{"compound": "Co2Mn", "space_group": "No. 164", "system": "uniaxial strain ε = -1% along [1-100]", "method": "PET-OMat-S (machine-learned potential)", "strain energy Es [meV per atom]": 1.205, "longitudinal stress in uniaxial tension (+) or compression (−) [GPa]": -3.853}
{"compound": "Ge2SiSn", "space_group": "No. 8", "system": "under uniaxial strain of +3% in the [100] direction, other dimensions fixed", "method": "GFN1-xTB (tight binding)", "strain energy Es [meV per atom]": 8.155, "longitudinal stress in uniaxial tension (+) or compression (−) [GPa]": 3.333}
{"compound": "TaTe4", "space_group": "P4/mcc", "system": "-3.6% biaxial strain in the (001) plane", "method": "DFT-PBE", "remark": "doubtful", "strain energy Es [meV per atom]": 26.61}
{"compound": "Cu3NiPt2", "space_group": "No. 8", "system": "(001)-plane biaxial strain: -2%", "method": "EAM (force field)", "strain energy Es [meV per atom]": 9.690, "mean in-plane stress σ∥ (positive = tensile) [GPa]": -6.757}
{"compound": "tellurium", "space_group": "No. 221", "system": "(001)-plane biaxial strain: -1%", "method": "PET-MAD-S 1.6 (machine-learned potential)", "strain energy Es [meV per atom]": 2.113, "mean in-plane stress σ∥ (positive = tensile) [GPa]": -1.077}
{"compound": "GeNi3PdSi3", "space_group": "No. 6", "system": "(100)-plane biaxial strain: -1.5%", "method": "DFT-PBEsol", "remark": "doubtful", "strain energy Es [meV per atom]": 5.024}
{"compound": "FeNi9Pt2", "space_group": "No. 123", "system": "uniaxial strain ε = -2% along [001]", "method": "EAM (force field)", "strain energy Es [meV per atom]": 1.203, "longitudinal stress in uniaxial tension (+) or compression (−) [GPa]": -1.637}
{"compound": "In4As3P", "space_group": "P-43m", "system": "+1.5% uniaxial strain along [001]", "method": "AM05", "strain energy Es [meV per atom]": 0.947, "longitudinal stress in uniaxial tension (+) or compression (−) [GPa]": 0.769}